Calculated properties

With GGA-PBEsol, we obtain for trigonal Hf1 S3 Se1 Sn1 in P3m1, No. 156 (+1.2% uniaxial strain along [1-100]) (remark: doubtful) a CBM effective mass of 0.44 m_0.